Computed values

YAgAl [Pnma] by GGA-PBEsol → formation energy -0.5 eV per atom
ordered Zn0.5Cd0.5P4 [No. 2] by HSE (remark: doubtful: it includes the strain energy of another functional's geometry) → formation energy -0.1 eV per atom
Cs2K2ZnBi2 [No. 166] by optB88-vdW → formation energy -0.5 eV per atom
ordered Ba0.5Sr0.5Pb2O3 [No. 38] by rSCAN (remark: doubtful: it includes the strain energy of another functional's geometry) → formation energy -1.8 eV per atom
Ba2Pt3HgSn4 [No. 115] by GGA-PBEsol → formation energy -0.7 eV per atom
Ga7As4Sb3 [No. 146] by GGA-PBEsol → formation energy -0.2 eV per atom
ScHf2Ru9 [R-3m] by r²SCAN → formation energy -0.2 eV per atom
Tl2PuCl6 [No. 164] by PET-OMat-S (machine-learned potential) → formation energy -1.7 eV per atom
CeMnNiGe2 [No. 119] by MACE-MPA-0 (machine-learned potential) → formation energy -0.6 eV per atom
NdSb2O4Cl [No. 123] by GGA-PBEsol → formation energy -2.1 eV per atom
Sr3Mg2Sb4 [C2/m] by DFT-LDA (remark: doubtful: it includes the strain energy of another functional's geometry) → formation energy -0.9 eV per atom
In5P2As2Sb [C2] by r²SCAN+D3(BJ) (remark: doubtful: it includes the strain energy of another functional's geometry) → formation energy -0.3 eV per atom